DFT results

With MEAM (force field), we obtain for TiPd2 (space group I4/mmm) (uniaxially strained by -1% along [001]) a strain energy per atom of 0.602 meV per atom and a uniaxial stress σ (positive in tension) of -1.297 GPa.
Calculations on CdZn4Te5 (space group P3m1) (under biaxial strain of +1% in the (0001) plane) with PET-OMat-S (machine-learned potential) yield a strain energy per atom of 1.649 meV per atom and an average in-plane stress (tensile positive) of 0.844 GPa.
With PET-OMAD-S+D3(BJ) (machine-learned potential), we obtain for Mg2SSe (space group I-42d) (-3% biaxial strain in the (001) plane) a strain energy per atom of 5.599 meV per atom and an average in-plane stress (tensile positive) of -1.398 GPa.
Calculations on 2H-SnS2 (sheared by +1.5% between the [0001] and [11-20] axes) with PET-OMAD-S+D3(BJ) (machine-learned potential) (remark: doubtful: it relaxed to a cell whose proportions differ from the given one's by over 8%) yield a strain energy per atom of 0.243 meV per atom and a shear stress component of 0.242 GPa.
Calculations on SnSiO4 (space group Cmmm) (under biaxial strain of +2% in the (010) plane) with rigid-ion Morse (force field) yield a strain energy per atom of 16.41 meV per atom and an average in-plane stress (tensile positive) of 12.51 GPa.
With PET-OMat-S (machine-learned potential), we obtain for TiMoSi3C5 (space group P3m1) (+2% biaxial strain in the (0001) plane, other dimensions held) a strain energy per atom of 11.86 meV per atom and an average in-plane stress (tensile positive) of 8.018 GPa.
Calculations on ZrGeO4 (space group Cmmm) (under biaxial strain of -0.75% in the (010) plane) with DFT-PBEsol yield a strain energy per atom of 2.667 meV per atom and an average in-plane stress (tensile positive) of -5.064 GPa.
With DFT-r2SCAN, we obtain for AgAlS2 (space group P3m1) (under biaxial strain of -0.8% in the (11-20) plane) a strain energy per atom of 1.313 meV per atom and an average in-plane stress (tensile positive) of -1.427 GPa.
With DFT-PBEsol, we obtain for Rb2In2PbSn (space group P4mm) (sheared by +1.8% between the [001] and [110] axes) a strain energy per atom of 0.254 meV per atom and a shear stress component of 0.129 GPa.
With DFT-r2SCAN, we obtain for Ba3Hf2O7 (space group I4/mmm) (+1.5% biaxial strain in the (100) plane) a strain energy per atom of 6.157 meV per atom and an average in-plane stress (tensile positive) of 4.000 GPa.
With TM, we obtain for NaBaSF (space group P4/nmm) ([001] axis strained by +3.6%, remaining dimensions unchanged) a strain energy per atom of 5.117 meV per atom and a uniaxial stress σ (positive in tension) of 2.251 GPa.
Calculations on rock-salt PbSe (space group Fm-3m) (-3.6% uniaxial strain along [111], other dimensions held) with N12 yield a strain energy per atom of 9.156 meV per atom and a uniaxial stress σ (positive in tension) of -2.700 GPa.